[Cd(C<sub>3</sub>H<sub>4</sub>N<sub>2</sub>)(H<sub>2</sub>O)<sub>5</sub>]²⁺ + C<sub>3</sub>H<sub>4</sub>N<sub>2</sub> ⇌ [Cd(C<sub>3</sub>H<sub>4</sub>N<sub>2</sub>)<sub>2</sub>(H<sub>2</sub>O)<sub>4</sub>]²⁺ + H<sub>2</sub>O in water (ligand, in any protonation state: imidazole) was studied in ωB97M-V/C-PCM//B3LYP-D4 with no outer waters (remark: the same calculation in ωB97M-V/SMD missed its lab check), where its log stability constant (log₁₀ K) at 25 °C equals 5.3. Within PBE0-D3(BJ)/SMD//B3LYP-D4 with no outer waters, the aqueous equilibrium [Ru(C2H7NO)(H2O)4]²⁺ + C2H7NO ⇌ [Ru(C2H7NO)2(H2O)2]²⁺ + 2 H2O (ligand, in any protonation state: ethanolamine) (remark: the same calculation in ωB97M-V/SMD missed its lab check; the method's mean absolute error on like measurements is 10.0 log units) is found to have a log stability constant (log₁₀ K) at 25 °C of 11.9. Within ωB97M-V/SMD//B3LYP-D4 with no outer waters, the aqueous equilibrium [La(H2O)9]³⁺ + Br⁻ ⇌ [LaBr(H2O)7]²⁺ + 2 H2O (remark: this method missed its lab check; the method's mean absolute error on like measurements is 9.3 log units) is found to have a log stability constant (log₁₀ K) at 25 °C of 0.7 and a standard Gibbs free energy change for the reaction at 25 °C of -4.2 kJ mol⁻¹. Within LC-ωPBE-D3(BJ)/SMD//B3LYP-D4 with no outer waters, the aqueous equilibrium [Ce(H2O)8]³⁺ + C6H12NO4⁻ ⇌ [Ce(C6H12NO4)(H2O)4]²⁺ + 4 H2O (ligand, in any protonation state: bicinate) (remark: the same calculation in ωB97M-V/SMD missed its lab check; the method's mean absolute error on like measurements is 10.4 log units) is found to have a log stability constant (log₁₀ K) at 25 °C of 15.3. the aqueous equilibrium [Ga(C6H4O2)2(H2O)]⁻ + C6H4O2²⁻ ⇌ [Ga(C6H4O2)3]³⁻ + H2O (ligand, in any protonation state: catecholate) was studied in ωB97M-V/SMD//B3LYP-D4 with 12 explicit outer waters (remark: this method missed its lab check; the method's mean absolute error on like measurements is 2.5 log units), where its log stability constant (log₁₀ K) at 25 °C equals 12.9 and its standard Gibbs free energy change for the reaction at 25 °C equals -73.8 kJ mol⁻¹. Within PBE0-D3(BJ)/SMD//B3LYP-D4 with no outer waters, In(H<sub>2</sub>PO<sub>4</sub>)<sub>2</sub>(H<sub>2</sub>O)<sub>4</sub>+ + H<sub>2</sub>PO<sub>4</sub>- = In(H<sub>2</sub>PO<sub>4</sub>)<sub>3</sub>(H<sub>2</sub>O)<sub>3</sub> + H<sub>2</sub>O (aqueous) (ligand, in any protonation state: phosphate) (remark: the same calculation in ωB97M-V/SMD missed its lab check; the method's mean absolute error on like measurements is 10.0 log units) is found to have a log stability constant (log₁₀ K) at 25 °C of 10.1. the aqueous equilibrium [Ag(C2H8N2)(H2O)2]⁺ + C2H8N2 ⇌ [Ag(C2H8N2)2]⁺ + 2 H2O (ligand, in any protonation state: ethylenediamine) was studied in ωB97M-V/C-PCM//B3LYP-D4 with no outer waters (remark: the same calculation in ωB97M-V/SMD missed its lab check), where its log stability constant (log₁₀ K) at 25 °C equals 8.7. the binding of Cl⁻ to [SnCl(H<sub>2</sub>O)<sub>3</sub>]⁺ in water to give [SnCl<sub>2</sub>(H<sub>2</sub>O)] and 2 H<sub>2</sub>O was studied in DLPNO-CCSD(T)/CBS//B3LYP-D4 plus ωB97M-V/SMD solvation with no outer waters (remark: the same calculation in ωB97M-V/SMD missed its lab check; the method's mean absolute error on like measurements is 9.5 log units), where its log stability constant (log₁₀ K) at 25 °C equals 12.3. Within PBE0-D3(BJ)/SMD//B3LYP-D4 with 12 explicit outer waters, the aqueous-phase conversion of [Ce(C<sub>2</sub>H<sub>4</sub>O<sub>2</sub>)(OH)(H<sub>2</sub>O)<sub>7</sub>]³⁺ to [Ce(C<sub>2</sub>H<sub>3</sub>O<sub>2</sub>)<sub>2</sub>(H<sub>2</sub>O)<sub>6</sub>]²⁺ by uptake of C<sub>2</sub>H<sub>3</sub>O<sub>2</sub>⁻ and loss of 2 H<sub>2</sub>O (ligand, in any protonation state: acetate) (remark: the same calculation in ωB97M-V/SMD missed its lab check; the method's mean absolute error on like measurements is 3.3 log units) is found to have a log stability constant (log₁₀ K) at 25 °C of 3.6. Within ωB97M-V/SMD//B3LYP-D4 with 12 explicit outer waters, the aqueous equilibrium [Rh(NH3)4(H2O)2]³⁺ + NH3 ⇌ [Rh(NH3)5(H2O)]³⁺ + H2O (remark: this method missed its lab check; the method's mean absolute error on like measurements is 2.5 log units) is found to have a log stability constant (log₁₀ K) at 25 °C of 8.7 and a standard Gibbs free energy change for the reaction at 25 °C of -49.8 kJ mol⁻¹. Within r²SCAN-D4/SMD//B3LYP-D4 with 12 explicit outer waters, the aqueous ligand exchange [V(H<sub>2</sub>O)<sub>6</sub>]³⁺ + C<sub>3</sub>H<sub>2</sub>O<sub>4</sub>²⁻ → [V(C<sub>3</sub>H<sub>2</sub>O<sub>4</sub>)(H<sub>2</sub>O)<sub>4</sub>]⁺ + 2 H<sub>2</sub>O (ligand, in any protonation state: malonate) (remark: the same calculation in ωB97M-V/SMD missed its lab check; the method's mean absolute error on like measurements is 2.9 log units) is found to have a log stability constant (log₁₀ K) at 25 °C of 10.1. Within PBE0-D3(BJ)/SMD//B3LYP-D4 with no outer waters, the reaction [Mn(C<sub>3</sub>H<sub>2</sub>O<sub>4</sub>)(H<sub>2</sub>O)<sub>4</sub>] + C<sub>3</sub>H<sub>2</sub>O<sub>4</sub>²⁻ ⇌ [Mn(C<sub>3</sub>H<sub>2</sub>O<sub>4</sub>)<sub>2</sub>(H<sub>2</sub>O)<sub>2</sub>]²⁻ + 2 H<sub>2</sub>O in aqueous solution (ligand, in any protonation state: malonate) (remark: the same calculation in ωB97M-V/SMD missed its lab check; the method's mean absolute error on like measurements is 10.0 log units) is found to have a log stability constant (log₁₀ K) at 25 °C of 9.1. Within PBE0-D3(BJ)/SMD//B3LYP-D4 with no outer waters, the aqueous equilibrium [Sr(H2O)9]²⁺ + C10H12N2O8⁴⁻ ⇌ [Sr(C10H12N2O8)(H2O)3]²⁻ + 6 H2O (ligand, in any protonation state: ethylenediaminetetraacetate) (remark: the same calculation in ωB97M-V/SMD missed its lab check; the method's mean absolute error on like measurements is 10.0 log units) is found to have a log stability constant (log₁₀ K) at 25 °C of 25.8. Within r²SCAN-D4/SMD//B3LYP-D4 with 12 explicit outer waters, the aqueous equilibrium [Sn(H2O)5]²⁺ + C2H8N2 ⇌ [Sn(C2H9N2)(OH)(H2O)2]²⁺ + 2 H2O (ligand, in any protonation state: ethylenediamine) (remark: the same calculation in ωB97M-V/SMD missed its lab check; the method's mean absolute error on like measurements is 2.9 log units; a structure keeps a stray imaginary mode) is found to have a log stability constant (log₁₀ K) at 25 °C of 8.3. Within r²SCAN-D4/SMD//B3LYP-D4 with 12 explicit outer waters, the displacement of H<sub>2</sub>O from [Fe(H<sub>2</sub>O)<sub>6</sub>]³⁺ by C<sub>7</sub>H<sub>6</sub>N<sub>2</sub> to form [Fe(C<sub>7</sub>H<sub>6</sub>N<sub>2</sub>)(H<sub>2</sub>O)<sub>5</sub>]³⁺ in aqueous solution (ligand, in any protonation state: benzimidazole) (remark: the same calculation in ωB97M-V/SMD missed its lab check; the method's mean absolute error on like measurements is 2.9 log units) is found to have a log stability constant (log₁₀ K) at 25 °C of 4.9. the aqueous-phase process [La(SO<sub>4</sub>)(H<sub>2</sub>O)<sub>8</sub>]⁺ + SO<sub>4</sub>²⁻ → [La(SO<sub>4</sub>)<sub>2</sub>(H<sub>2</sub>O)<sub>7</sub>]⁻ + H<sub>2</sub>O (ligand, in any protonation state: sulfate) was studied in ωB97M-V/SMD//B3LYP-D4 with 12 explicit outer waters (remark: this method missed its lab check; the method's mean absolute error on like measurements is 2.5 log units), where its log stability constant (log₁₀ K) at 25 °C equals 2.0 and its standard Gibbs free energy change for the reaction at 25 °C equals -11.5 kJ mol⁻¹. Within r²SCAN-D4/SMD//B3LYP-D4 with no outer waters, [Ni(C<sub>3</sub>H<sub>4</sub>N<sub>2</sub>)<sub>2</sub>(H<sub>2</sub>O)<sub>4</sub>]²⁺ + C<sub>3</sub>H<sub>4</sub>N<sub>2</sub> ⇌ [Ni(C<sub>3</sub>H<sub>4</sub>N<sub>2</sub>)<sub>3</sub>(H<sub>2</sub>O)<sub>3</sub>]²⁺ + H<sub>2</sub>O in water (ligand, in any protonation state: imidazole) (remark: the same calculation in ωB97M-V/SMD missed its lab check; the method's mean absolute error on like measurements is 10.1 log units) is found to have a log stability constant (log₁₀ K) at 25 °C of 1.9. Within ωB97M-V/C-PCM//B3LYP-D4 with no outer waters, the displacement of H<sub>2</sub>O from [Cr(C<sub>2</sub>H<sub>3</sub>N<sub>3</sub>)(H<sub>2</sub>O)<sub>5</sub>]³⁺ by C<sub>2</sub>H<sub>3</sub>N<sub>3</sub> to form [Cr(C<sub>2</sub>H<sub>3</sub>N<sub>3</sub>)<sub>2</sub>(H<sub>2</sub>O)<sub>4</sub>]³⁺ in aqueous solution (ligand, in any protonation state: 1,2,4-triazole) (remark: the same calculation in ωB97M-V/SMD missed its lab check) is found to have a log stability constant (log₁₀ K) at 25 °C of 7.6. Within ωB97M-V/SMD//B3LYP-D4 with no outer waters, the aqueous equilibrium [Y(H2PO4)(H2O)7]²⁺ + H2PO4⁻ ⇌ [Y(H2PO4)2(H2O)6]⁺ + H2O (ligand, in any protonation state: phosphate) (remark: this method missed its lab check; the method's mean absolute error on like measurements is 9.3 log units) is found to have a log stability constant (log₁₀ K) at 25 °C of 8.6 and a standard Gibbs free energy change for the reaction at 25 °C of -49.0 kJ mol⁻¹. the aqueous complexation of the [Cd(C<sub>2</sub>H<sub>3</sub>O<sub>2</sub>)(H<sub>2</sub>O)<sub>5</sub>]⁺ cation by the C<sub>2</sub>H<sub>3</sub>O<sub>2</sub>⁻ anion to produce [Cd(C<sub>2</sub>H<sub>3</sub>O<sub>2</sub>)<sub>2</sub>(H<sub>2</sub>O)<sub>3</sub>] + 2 H<sub>2</sub>O (ligand, in any protonation state: acetate) was studied in PBE0-D3(BJ)/SMD//B3LYP-D4 with 12 explicit outer waters (remark: the same calculation in ωB97M-V/SMD missed its lab check; the method's mean absolute error on like measurements is 3.3 log units), where its log stability constant (log₁₀ K) at 25 °C equals 3.3. Within ωB97M-V/SMD//B3LYP-D4 with no outer waters, the aqueous equilibrium [Sn(H2O)5]²⁺ + I⁻ ⇌ [SnI(H2O)5]⁺ (remark: this method missed its lab check; the method's mean absolute error on like measurements is 9.3 log units; a structure keeps a stray imaginary mode) is found to have a log stability constant (log₁₀ K) at 25 °C of 3.5 and a standard Gibbs free energy change for the reaction at 25 °C of -20.1 kJ mol⁻¹. the complexation equilibrium [Cr(C<sub>2</sub>H<sub>4</sub>NO<sub>2</sub>)(H<sub>2</sub>O)<sub>4</sub>]²⁺ + C<sub>2</sub>H<sub>4</sub>NO<sub>2</sub>⁻ ⇌ [Cr(C<sub>2</sub>H<sub>4</sub>NO<sub>2</sub>)<sub>2</sub>(H<sub>2</sub>O)<sub>2</sub>]⁺ + 2 H<sub>2</sub>O in water (ligand, in any protonation state: glycinate) was studied in r²SCAN-D4/SMD//B3LYP-D4 with 12 explicit outer waters (remark: the same calculation in ωB97M-V/SMD missed its lab check; the method's mean absolute error on like measurements is 2.9 log units), where its log stability constant (log₁₀ K) at 25 °C equals 8.2. [Ti(H<sub>2</sub>O)<sub>6</sub>]³⁺(aq) + HPO<sub>4</sub>²⁻(aq) ⇌ [Ti(H<sub>2</sub>PO<sub>4</sub>)(OH)(H<sub>2</sub>O)<sub>4</sub>]⁺(aq) + H<sub>2</sub>O (ligand, in any protonation state: phosphate) was studied in r²SCAN-D4/SMD//B3LYP-D4 with 12 explicit outer waters (remark: the same calculation in ωB97M-V/SMD missed its lab check; the method's mean absolute error on like measurements is 2.9 log units), where its log stability constant (log₁₀ K) at 25 °C equals 5.9. the aqueous equilibrium [Hg(CH3N5)(OH)(H2O)2]⁺ + CH2N5⁻ ⇌ [Hg(CH2N5)2(H2O)2] + H2O (ligand, in any protonation state: 5-aminotetrazolate) was studied in PBE0-D3(BJ)/SMD//B3LYP-D4 with no outer waters (remark: the same calculation in ωB97M-V/SMD missed its lab check; the method's mean absolute error on like measurements is 10.0 log units), where its log stability constant (log₁₀ K) at 25 °C equals 10.2.